Computed values

Crystal & Space group & System & Method & Remark & Result & observed \\
\hline
orthorhombic As1 Ga1 S1 Zn1 & Pmm2 & carriers: holes & HSE06 with spin-orbit coupling where it matters, averaged at 300 K, over all directions & - & mean hole mass in HSE06 0.25 mₑ & - \\
monoclinic O7 Sc5 & C2/m & - & r2SCAN meta-GGA & - & magnetic moment 0.00 μB per atom & - \\
rhombohedral K1 Mo2 N12 Nb1 Si6 & R32 & - & r2SCAN meta-GGA & - & lattice thermal conductivity in its best direction at 300 K by the Boltzmann equation in r2SCAN 92.34 W/(m K) & - \\
orthorhombic Ca1 S3 Sn1 & Pnma & - & HSE06+D3 & - & magnetic moment 0.00 μB per atom & - \\
tetragonal F2 Mg1 & P4$_{2}$/mnm & temperature: 300 & Boltzmann equation in PET-MAD, on a structure that the potential relaxed and DFT didn't & - & share of the lattice thermal conductivity that is tunnelling between modes at 300 K by the Boltzmann equation in a learned potential 2.00 %; share of the heat-carrying phonons' scattering that is by four-phonon collisions at 300 K by the Boltzmann equation in a learned potential 8.0 %; free path beyond which half of the heat is carried at 300 K by the Boltzmann equation in a learned potential 15.2 nm; lattice thermal conductivity along a at 300 K by the Boltzmann equation in a learned potential 19.20 W/(m K); lattice thermal conductivity along b at 300 K by the Boltzmann equation in a learned potential 19.20 W/(m K); lattice thermal conductivity along c at 300 K by the Boltzmann equation in a learned potential 29.86 W/(m K) & thermal conductivity 21 W/(m K) (single crystal, in the basal plane), thermal conductivity 30 W/(m K) (single crystal, along c) \\
orthorhombic O6 S1 Ti2 Tl6 & Pmmn & - & r²SCAN+rVV10 & - & volume 21.9 Å³ per atom & - \\
orthorhombic In4 S1 Se2 & Pnnm & temperature: 300, bands: hse06, carriers: electrons, doping: 19 & AMSET without the carriers' screening of phonons (r²SCAN's bands fitted to HSE06's, with spin-orbit coupling) & - & mobility of electrons at 300 K by AMSET 263 cm²/(V s); mobility of electrons at 300 K by AMSET along the second-best axis 218 cm²/(V s); share of polar phonons in the pure crystal's scattering of electrons at 300 K 99 %; rate at which polar phonons scatter electrons in the pure crystal at 300 K 43.2 per ps; mobility with 10¹⁹ electrons per cm³ at 300 K by AMSET 212 cm²/(V s); conductivity with 10¹⁹ electrons per cm³ at 300 K by AMSET 339 S/cm & - \\
triclinic Cd6 Cs6 Te11 & P1 & gap: HSE06, wavelength: 589, thickness: 500 & r²SCAN+rVV10 with independent particles and HSE06's gap, at long wavelengths & - & long-wave refractive index by independent particles 2.40; long-wave birefringence by independent particles 0.243 & - \\
cubic Ca1 H3 Ni1 & Pm$\bar{3}$m & - & revTPSS & - & formation energy -0.40 eV per atom & - \\
orthorhombic As1 Ge3 O8 & Immm & - & r²SCAN, from the Fermi surface & - & mean plasma frequency 2.62 eV & - \\
cubic In1 Ni1 Sc2 & Fm$\bar{3}$m & (111) surface plane, non-spin-polarized & GGA-PBEsol & - & surface energy 1.17 J/m² & - \\
tetragonal Al2 Mn1 Ni1 & P4/mmm & - & r2SCAN meta-GGA & - & share of the positive part of the expansion at 300 K that modes with a negative Grüneisen parameter cancel, by r2SCAN 0.00 %; mean linear thermal expansion at 300 K in the full quasi-harmonic approximation by r2SCAN 15.1 10⁻⁶/K & - \\
monoclinic ordered Sr$_{0.25}$Ca$_{0.75}$Al$_{4}$O$_{7}$ & P2 & - & r2SCAN meta-GGA & - & shear modulus 50 GPa; Young's modulus 131 GPa & - \\
monoclinic Cu1 Nb2 O6 & P2$_{1}$/c & - & r²SCAN+U & - & formation energy -2.49 eV per atom & - \\
WC-type TaAs & - & wavelength: 1240, thickness: 10 & r²SCAN+rVV10, for the best-conducting or the mean polarisation & above a zero of ε1 at 0.33 eV that is too damped to count & energy of the lowest plasmon for the best-conducting or the mean polarisation 21.19 eV & - \\
tetragonal B1 Mo2 & I4/m & (121) surface plane & r2SCAN meta-GGA & - & work function 4.51 eV & - \\
HfTe2O8 & P21 & - & r²SCAN+rVV10 & - & formation energy -1.75 eV per atom & - \\
KNbS2 & P-6m2 & - & r²SCAN+rVV10 & - & electron mass in the lightest direction 0.65 mₑ; electron mass in the heaviest direction 1.29 mₑ; electrons' distance to the next band at their edge 0.74 eV; electrons' least distance to the next band, among the states near their edge 0.62 eV; distance from the electrons' edge to the other spin's 0.00 eV; hole mass in the lightest direction 0.39 mₑ & - \\
pyrite CuTe$_{2}$ & - & (210) surface plane & DFT-LDA & - & surface energy 0.47 J/m² & - \\
tetragonal Ba1 Fe2 Nb2 O12 Pb3 & P4$_{2}$nm & - & r²SCAN+U & - & energy above competing phases 24 meV/atom & - \\
triclinic O5 Si1 V2 & P$\bar{1}$ & - & r2SCAN meta-GGA & - & volume 10.3 Å³ per atom & - \\
hexagonal As1 Ge1 K1 & P6$_{3}$mc & - & r²SCAN+rVV10 & - & magnetic moment 0.00 μB per atom & - \\
monoclinic Ag1 Cu1 Si1 Te3 & Cc & (010) surface plane & r2SCAN meta-GGA & - & surface energy 0.32 J/m² & - \\
orthorhombic B1 Rh2 & Pnnm & - & r2SCAN meta-GGA & - & formation energy -0.30 eV per atom & - \\
tetragonal As2 Ge1 Mg1 & P$\bar{4}$m2 & - & HSE06 hybrid DFT & - & calculated band gap 0.26 eV & - \\
hexagonal In1 Li1 Si1 & P6$_{3}$mc & - & HSE06 hybrid DFT & - & calculated least direct gap 0.83 eV & - \\
monoclinic B2 Fe1 O12 P3 & C2 & temperature: 300 & Boltzmann equation in PET-OMat, on a structure that the potential relaxed and DFT didn't & - & share of the lattice thermal conductivity that is tunnelling between modes at 300 K by the Boltzmann equation in a learned potential 10.09 %; share of the heat-carrying phonons' scattering that is by four-phonon collisions at 300 K by the Boltzmann equation in a learned potential 18.2 %; free path beyond which half of the heat is carried at 300 K by the Boltzmann equation in a learned potential 11.9 nm; lattice thermal conductivity along a at 300 K by the Boltzmann equation in a learned potential 6.88 W/(m K); lattice thermal conductivity along b at 300 K by the Boltzmann equation in a learned potential 2.81 W/(m K); lattice thermal conductivity along c at 300 K by the Boltzmann equation in a learned potential 3.76 W/(m K) & - \\
cubic Ca1 Pt1 Si1 & P2$_{1}$3 & spin-orbit: if heavy & the bands' velocities (r²SCAN, with PBEsol's spin-orbit correction) & - & plasma energy in r2SCAN, with any correction for spin-orbit coupling 2.73 eV & - \\
monoclinic N8 Sc3 Ta1 Zr3 & C2/m & - & r2SCAN meta-GGA & - & shear modulus 161 GPa; Young's modulus 388 GPa & - \\
Sr5La19Bi3S29 & P1 & - & r²SCAN with the gap of HSE06, with independent particles & - & film's extinction coefficient k at 248 nm 1.70; film's refractive index n at 248 nm 2.76 & - \\
orthorhombic B3 Co1 V1 & Cmcm & - & r2SCAN meta-GGA & - & root-mean-square Fermi velocity 3.39 10⁵ m/s; plasma frequency along a 3.93 eV; plasma frequency along b 2.70 eV; plasma frequency along c 4.11 eV & - \\
tetragonal H16 N4 Nb1 O12 W3 & I$\bar{4}$m2 & (100) surface plane & r2SCAN meta-GGA & - & surface energy 0.75 J/m² & - \\